First-principles data

Within r2SCAN ΔSCF on r2SCAN+rVV10 geometries, an Al atom (in CH3Al; bonded to C, and to 3 Pt of the surface) of reacted AlMe3 (split into CH3Al (on Pt) and 2 × CH3 (on Pt)) on bare (111)-oriented platinum surface (coverage 0.94 × 10¹⁴ cm⁻²) (remark: its lab check passed, but had no case like this; its calibration, in a metal, may not carry over; other products may be lower) is found to have a binding energy of the Al 2p3/2 photoemission line (zero at the Fermi level, calibrated using one measured line) of 72.37 eV.

Within r2SCAN+rVV10 on r2SCAN geometries, an additional tungsten atom in the amorphous Si₄O₅N₂ matrix (q = +1, mean over supercells) (remark: not checked against measurements; a learned potential made the glass; an electronic state is unsure) is found to have a ΔE‡ for 10 Å migration from the lowest-energy site of 3.45 eV.

An O atom (bonded to C; accepting an H bond from O) of intact adsorbed hexafluoroacetylacetone (enol) on bare Cu₂O(111) surface (coverage 0.81 × 10¹⁴ cm⁻²) was studied in PBEsol ΔSCF on r2SCAN+rVV10 geometries (remark: its lab check passed, but had no case like this; another termination may be more stable; the surface is metastable, as it has a lower form; includes a rearrangement of the slab; at best metastable, as a reacted form is lower; less sure, as electrons probably drifted into a level that the hole pulls down), where its O 1s core-level binding energy (CLBE, from the surface's pre-adsorption vacuum level, aligned to one measured peak) equals 536.29 eV and its O 1s binding energy shift relative to the substrate peak equals 0.28 eV.

Within DFT (r2SCAN), a Zn atom (bonded to 4 O; 2.87 Å from the defect) at interstitial H (charge -1; as H on metal; nearest metals Zn at 1.6 Å, Zn at 1.6 Å, Zn at 2.8 Å, Zn at 2.9 Å and Zn at 3.2 Å) in Ga-Zn-O in the amorphous phase (Ga:Zn at. ratio 1:5) (remark: not checked against measurements; a learned potential made the glass; usually not the lowest form at this charge; includes a lasting rearrangement of the glass; without the cell's charged background, about 0.2 eV higher per unit of positive charge; with the core hole its sign may differ) is found to have an initial-state Zn 1s core-level shift (CLS) from the mean Zn binding energy in the defect-free film of -0.06 eV and a change in the atom's initial-state Zn 1s binding energy on introducing the defect of -0.12 eV.

Within HSE06//r2SCAN+rVV10, the removal of one surface atom as GaF(g) on clean GaAs(110) surface after uptake of 17.7 F atoms/nm² (1.35 nm² surface cell) (remark: not checked against measurements; a rebuilt layer, which a real surface needn't reach; an upper bound) is found to have an E_removal (easiest site found, any ligands from the surface) of 4.00 eV.

Within RPBE//r2SCAN+rVV10, the removal of one surface atom as H2O(g) on rearranged form of α-cristobalite SiO2(101) with NH2, after adsorbing 3.7 HF per nm² (1.63 nm² cell) (remark: not checked against measurements; an upper bound; the surface is metastable, as it has a lower form) is found to have an E_removal (easiest site found, any ligands from the surface) of 1.38 eV.

Within PBEsol on r2SCAN geometries, Ge diffusion via vacancies in hexagonal TaN (P6̄2m, no. 189) (at a Ta lattice site with a paired Ta vacancy, rich limits bounded by the pure elements or by spontaneously forming vacancies, no competing compounds included) (remark: the same calculation in r2SCAN missed its lab check; may not be converged with the cell's size; a structure wasn't relaxed in its final electronic state; diffusion in real samples may be far faster) is found to have a diffusion activation energy at the equilibrium vacancy concentration under Ta-rich conditions of 7.48 eV and a diffusion activation energy at the equilibrium vacancy concentration under N-rich conditions of 4.79 eV.

An O atom (bonded to 3 In; 2.61 Å from the defect) at two interstitial H from a split H2 (charge 0; as one H on metal and a hydroxyl; the metals nearest to either H are In at 1.8 Å, Zn at 2.3 Å, In at 2.6 Å, In at 2.8 Å and In at 3.2 Å) in In-Zn-O in the amorphous phase (In:Zn at. ratio 5:1) was studied in DFT (r2SCAN) (remark: not checked against measurements; a learned potential made the glass; with the core hole its sign may differ), where its initial-state O 1s core-level shift (CLS) from the mean O binding energy in the defect-free film equals -0.60 eV and its change in the atom's initial-state O 1s binding energy on introducing the defect equals -0.08 eV.

The reaction Bi (adatom) + As (top layer) → Bi (top layer) + As (adatom) (an adatom's exchange into the top layer) on clean InAs(110) (1.57 nm² cell) was studied in RPBE//r2SCAN+rVV10 (remark: not checked against measurements), where its forward reaction barrier, E_a,fwd equals 0.73 eV and its reverse barrier relative to an intermediate state equals 0.56 eV.

One H2 molecule in Zr₂Al₂O₇ in non-crystalline form (at one cell's bottleneck, in a ring of 2 Al, 3 Zr and 5 O atoms, centred 1.23 Å from the nearest atom of the undisturbed glass, closest contact H to O 1.71 Å) was studied in rev-vdW-DF2 on r2SCAN+rVV10 geometries (remark: not checked against measurements; a learned potential made the glass; bonds of the glass change; for the intact gas, which may also react with the glass; one of the path's saddles is unconfirmed, so the barrier may be too low; a lower path may be missing), where its activation energy for permeation, from the gas phase to the top of the easiest path through the glass equals 2.38 eV and its bottleneck energy of the easiest diffusion path through the glass, relative to the most stable site equals 1.91 eV.

Within PBEsol ΔSCF on HSE06 geometries, an O atom (bonded to 3 Al at 1.73 to 1.94 Å; 2.1 Å from the defect's centre; 2.4 Å into the amorphous Al2O3 from the interface) at an O vacancy (charge +2; 1.9 Å into the amorphous Al2O3 from the interface) in a stack of a-Al₂O₃ on bixbyite-type In₂O₃(001) (remark: atoms' shifts narrowly missed their lab check; one small model of the interface; includes a wider rearrangement of the stack; includes this model's interface dipole) is found to have a core-level O 1s binding-energy shift (relative to the mean line inside the bixbyite In2O3 without the defect) of 1.43 eV, an initial-state part of the O 1s shift (relative to the mean line inside the bixbyite In2O3 without the defect) of 0.01 eV and a final-state (screening) part of the O 1s shift (relative to the mean line inside the bixbyite In2O3 without the defect) of 1.42 eV.

the gas-phase reaction CoCp(CO)2 + SiH(OSiH3)3 → CoH(CO)2 + Si(OSiH3)3(cyclo[CHCHCHCHCH]) (second reactant: a molecular model of a hydride; surface modeled: silica) was studied in transition-state theory with Eckart tunneling on r2SCAN-D4//ωB97X-D3(BJ) (remark: not checked against measurements; needs a change of spin, so may be far slower; another path, which needs no crossing of spins, may set the rate), where its log10 k_HPL (triplet pathway, T = 100 °C, k in cm³/molecule/s) equals -39.9, its log10 k_HPL (triplet pathway, T = 200 °C, k in cm³/molecule/s) equals -34.6, its log10 k_HPL (triplet pathway, T = 300 °C, k in cm³/molecule/s) equals -31.2 and its log10 k_HPL (triplet pathway, T = 400 °C, k in cm³/molecule/s) equals -28.8.